First-principles data

According to r²SCAN, B2O7Ti2 (C2/m) has a net magnetic moment μ of 0.00 μB/atom. At the r²SCAN level, GeHf2O2 (R-3m) shows a cell volume per atom of 14.6 Å^3/atom. At the r²SCAN level, PbBi2MgO8 (P2) shows a net magnetic moment μ of 0.00 μB/atom. According to r2SCAN, by a search for non-collinear orders, AlMnO6ScY (P31m) has a net magnetic moment (non-collinear calculation) of 0.00 μB per formula unit. According to r²SCAN, BaO4SrZr (P-421m) has a cell volume per atom of 16.2 Å^3/atom. According to r²SCAN, BaAuGaSe3 (C2/m) has a volumetric mass density of 6.24 g/cm³, an energy relative to the most stable decomposition products of 43 meV atom⁻¹ and a cohesive energy Ec of 3.78 eV per atom. According to r2SCAN+U, F6FeMo (R-3) has a cell volume per atom of 13.2 Å^3/atom. According to r²SCAN, Ba2(AsO4)F (C2/m) has a formation energy of -2.81 eV per atom. At the r²SCAN level, Pt3V (221) (Pm-3m) shows a vacuum work function of 4.86 eV. According to PBEsol+DMFT at 600 K with a fixed double counting, Co2Pd13Ti5 (C2/m) (double counting: fixed, bands: pbesol, kelvin: 600) has a magnetic-ion share of the DMFT DOS at the gap edge where that share is smaller (0 if gapless or if a wide band sets the gap) of 0.00 %. According to r²SCAN, C3IMg19N7S2 (P63/mmc) has a cell volume per atom of 14.7 Å^3/atom. According to r²SCAN, MoO6YZn2 (P21/c) has a largest atom-resolved magnetic moment of 0.36 μB, a magnetization of 0.00 T and an energy gain of the FM state over the most stable alternative spin configuration of -1 meV per magnetic atom.